* a free-standing (100) film of 6 cation layers cut from polar orthorhombic (Pca21) ZrO2, polar axis c, 1×2 cell, bare, doped with 1 Ba for Zr and 1 O vacancy per 51 Å² cell, dopants in the outermost cation layer: LDA on r2SCAN+rVV10 geometries (remark: the same calculation in r2SCAN+rVV10 missed its lab check; the doped film is only metastable) Ba segregation energy relative to the film center, negative if favourable -2.693 eV per Ba
* monoclinic hafnia, osmium on the hafnium site (Os_Hf), charge 0, spin 1, about C1 symmetry, nucleus: Os with 6 O at 1.94 to 2.17 Å, part of the defect and with the most spin: PBEsol on HSE06 geometries (remark: transition-metal guests' couplings missed their lab check; much of the isotropic part may be the PAW potential's error; the PAW potential made test molecules' isotropic parts too large; the orbital term is left out, and may be large; the isotropic part lacks core polarization) isotropic hyperfine interaction constant for the osmium-189 nucleus -170 MHz
* excess Na atom in non-crystalline HfSiO₄, q = +1, mean over supercells: HSE06 on r2SCAN geometries (remark: not checked against measurements; a learned potential made the glass; a lower path may be missing) E_m (10 Å, from lowest-energy site) 1.56 eV
* reaction Al(dmap)* → Al* + dmap* on Al/Cu-terminated θ-CuAl2(101), dmap: 1-dimethylamino-2-propoxide: rev-vdW-DF2 (remark: the saddle has no imaginary mode on a rigid slab) Al-N bond length in the transition state (breaking bond) 3.16 angstrom, net Bader charge on the adsorbate in the activated complex -0.66 e, E_ZPE(TS) − E_ZPE(IS) -0.06 eV
* H/4H-SiC(112̄0) at 7.5 H per nm², starting from the bare surface, 1.07 nm² surface cell: r2SCAN+rVV10 average Bader charge, before surface modification, on surface C atoms that receive 1 added H -2.77 e, ⟨q_Bader⟩ after modification, surface C coordinated by 1 added H -2.20 e, initial mean bond distance to back-bonded Si neighbors, intact bonds, for surface C that takes up 1 added H 1.796 angstrom, mean C–Si back-bond length after modification, intact back bonds of surface C bonded to 1 added H 1.873 angstrom
* a-Al₂O₃ with F (reconstructed), one impact of a neutral 25 eV Ar atom, normal-incidence trajectory aimed 0.1 Å off the highest atom (F), 0.07 Å from F at height 1.3 Å above the top and 0.98 Å from top-level Al, slab at 0 K: RPBE on r2SCAN geometries (remark: not checked against measurements; one trajectory, not a mean; a learned potential made the glass) net energy change of the relaxed slab plus any departed species at rest, relative to the pristine slab and the free projectile 1.48 eV
* amorphous InGaO_x (In/Ga = 1/2), In atom (bonded to 6 O; 2.71 Å from the defect) at interstitial H (charge +1; as a hydroxyl; nearest metals Ga at 2.4 Å, In at 2.6 Å, In at 2.7 Å, In at 2.9 Å and Ga at 3.1 Å): HSE06 on r2SCAN geometries (remark: such values missed their lab check, which had only other elements; a learned potential made the glass) ¹¹⁵In quadrupolar coupling constant C_Q 220 MHz
* antiparallel bilayer of CdI₂-type ZnBr₂ on PtSe₂ with AbC BaC stacking, anion positions in capital letters, lowest plane first, strained to remove the lattice mismatch: rev-vdW-DF2 (remark: not checked against measurements) potential step (top vacuum minus bottom vacuum) 147.4 mV, frequency of the shearing vibration between rigid layers 13.3 cm-1, wavenumber of the rigid-layer breathing mode 26.4 cm-1
* short-circuited Mo(110)/ZrO₂(001)/Mo(110) capacitor with a polar Pca2_1 film, 8 cation planes thick, bcc Mo strained to fit the film, abrupt single-domain model, polarization counted from cubic fluorite, with 1/2 F added for each outermost cation at its top interface: r2SCAN+rVV10 (remark: not checked against measurements) difference in electron barrier height averaged over both contacts (upward minus downward polarisation) 0.04 eV, energy difference between the two polarisation directions (upward minus downward) -0.11 J/m², top-electrode voltage needed to cancel the built-in energy bias between the two polarities, to first order 0.11 V
* α-cristobalite SiO2(101) with 4.9 single silanols per nm², band of the Si-O stretch of OH bonded to Si (mixed with the motion of the slab's own bonds; the lower in wavenumber of 2 such; one mode per cell) at the reacting site before the step Hf-O-H* + SiMe3(NMe2) → Hf-O-SiMe3* + HNMe2 (earlier: HfCl4 binds at O-H and loses Cl as HCl, then H2O replaces the grafted group's Cl with OH, releasing HCl (three times)), 1.6 nm² cell: rev-vdW-DF2 (remark: such values missed their lab check in r2SCAN+rVV10) harmonic frequency 880 cm-1
* hexagonal gallium nitride, boron on the gallium site complexed with interstitial nitrogen (B_Ga–Nᵢ), charge -1, Cs symmetry, local vibrational mode: the 6th highest of 10, in a phonon gap: r2SCAN (remark: its lab check passed, but had no case like this) change in harmonic wavenumber when the defect's boron-11 atom is replaced by boron-10 3.1 cm-1, ν_harm(¹⁵N) − ν_harm(¹⁴N) for isotopic substitution of the defect N -3.9 cm-1
* [Zr(C₆H₈N₃O₂)(OH)₃(H₂O)] in aqueous solution, capped octahedral, singlet, ligand bound by 1 amine N, 1 carboxyl O and 1 ring N, protonated at ring N; ligand, in any protonation state: L-histidinate: B3LYP-D4/C-PCM with 12 explicit outer waters hydrogen-bond number N_HB (donor: outer waters, acceptor: solute) 6
* thermal ALD of Ir on Ir(100) using IrF₆ and NH₃, doses: 10 Pa for 2 s then 100 Pa for 10 s, with 5 s purges: a mean-field microkinetic model on rev-vdW-DF2 (worse than guessing on published processes) (remark: this model missed its lab check; whether it grows is reversed if a metal atom can join or leave the film with one halogen; etching; that may be false, as this functional puts deposition too far uphill) net Ir gain per ALD cycle at a substrate temperature of 400 °C -1.2 atoms/nm²
* TaC in Fm-3m, free-standing 2.23 nm thick (100) film, 10 atomic layers: RPBE on rescaled r2SCAN geometries (remark: not checked against measurements) energy per atom relative to the bulk crystal at 0 K 0.084 eV atom⁻¹, (E − E_bulk)/A at 0 K (A the nominal surface area) 1.33 J/m²
* sulfur diffusion along the (202̄1)[12̄10] symmetric tilt grain boundary in hexagonal close-packed ruthenium: RPBE (remark: the same calculation in r2SCAN missed its lab check) activation enthalpy of diffusion in the [12̄10] direction, including any defect formation enthalpy 1.96 eV, activation enthalpy of diffusion in the [101̄4̄] direction, including any defect formation enthalpy 3.83 eV, activation energy difference relative to bulk diffusion, along the easiest direction -0.81 eV, activation enthalpy of s·δ·D_gb relative to volume diffusion, lowest-energy direction -2.23 eV
* gas-phase ligand exchange Co(acac)2 + AlH(CH3)2 → CoH(acac) + Al(acac)(CH3)2, acac: acetylacetonate: transition-state theory with Eckart tunneling on PW6B95-D3(BJ)//ωB97X-D3(BJ) (remark: not checked against measurements; in ωB97M-V at 300 °C it's limited by collisions, so only an upper bound; overstated, as the saddle lies below the reactants) log₁₀ of the second-order rate constant (cm³ molecule⁻¹ s⁻¹) in the infinite-pressure limit at 100 °C -9.5, log₁₀ of the second-order rate constant (cm³ molecule⁻¹ s⁻¹) in the infinite-pressure limit at 200 °C -9.4, log₁₀ of the second-order rate constant (cm³ molecule⁻¹ s⁻¹) in the infinite-pressure limit at 300 °C -9.4, log₁₀ of the second-order rate constant (cm³ molecule⁻¹ s⁻¹) in the infinite-pressure limit at 400 °C -9.5
* ZrN in Fm-3m, V on Zr's site, rich limits set by the pure elements or spontaneous vacancies, ignoring other compounds: RPBE on r2SCAN geometries (remark: not checked against measurements) defect formation energy of dissolved V, Zr-rich chemical potentials, bulk V reference 1.43 eV, defect formation energy of dissolved V, N-rich chemical potentials, bulk V reference -0.54 eV
* amorphous InGaZnO4 with 6.9 OH per nm², C atom (in C2H5Al; bonded to 2 H, C and Al) of the adsorbed product of the step O-H* + O-AlEt2* → (O)2AlEt* + C2H6 (earlier: AlEt3 monomer binds at O-H and loses Et as C2H6), coverage 0.86 per nm²: r2SCAN ΔSCF on r2SCAN+rVV10 geometries (remark: its lab check passed, but had no case like this; one small patch, and a learned potential made the glass; the surface is metastable, as it has a lower form; the product may have lower forms) C 1s core-level binding energy (CLBE, from the surface's pre-adsorption vacuum level, aligned to one measured peak) 287.73 eV
* isolated Pt(ads) on biaxially strained Cu(111) (ε = −1.5%, compressive): PBEsol (remark: not checked against measurements) lowest-barrier direction's hop activation energy 0.042 eV
* pristine β-Ga₂O₃(010), N atom (in C4H12N2Si; bonded to 2 C and Si, and to Ga of the surface) of reacted SiH(NMe2)3 (split into C4H12N2Si (on Ga and O), H (on Ga) and C2H6N (on Ga)), adsorption density 0.73 nm⁻²: PBEsol ΔSCF on r2SCAN+rVV10 geometries (remark: its lab check passed, but had no case like this; the surface is metastable, as it has a lower form; other products may be lower) N 1s core-level binding energy (CLBE, from the surface's pre-adsorption vacuum level, aligned to one measured peak) 405.73 eV
* tetragonal diplatinum silicide in I4/mmm, no. 139, pure shear stress on the (011) plane in the [100] direction: r2SCAN (remark: this method missed its lab check; the crystal gives way abruptly) ideal shear strength (first maximum of the true stress) 8.91 GPa
* amorphous In-Zn oxide (In:Zn = 1:1), 11 O atoms (those within 4 Å of the defect) at interstitial H (charge -1; as H on metal; nearest metals In at 1.8 Å, In at 2.7 Å, Zn at 2.9 Å, In at 2.9 Å and Zn at 3.5 Å): r2SCAN (remark: not checked against measurements; a learned potential made the glass; the structure isn't a minimum in HSE06; usually not the lowest form at this charge; without the cell's charged background, about 0.2 eV higher per unit of positive charge) site-averaged initial-state O 1s CLBE shift relative to the same sites without the defect -0.15 eV
* IrAl in Pm-3m, Zn migration by the vacancy mechanism, on Al's site, paired with a vacancy of Al: r2SCAN net atomic charge of Zn from Bader analysis, lowest-energy state 0.63 e, local magnetic moment on Zn in the most stable configuration 0 μB, ΔV_rel (ground state) -7.4 Å^3, shortest Zn–Ir interatomic distance in the most stable configuration 2.60 angstrom, shortest Zn–Al interatomic distance in the most stable configuration 2.96 angstrom
* Pt(CH2CHCH2)2 adsorbed on Si-terminated PtSi(011) (axes b < a < c) precovered with 3.8 CH3 per nm², 1.58 nm² cell: rev-vdW-DF2 (remark: this method missed its lab check on clean surfaces; the layer rearranges into a higher form than its reference, and a lower one may exist) E_ad (negative = bound) -2.30 eV, coverage-induced change in adsorption energy from the clean surface (positive if weaker) 1.58 eV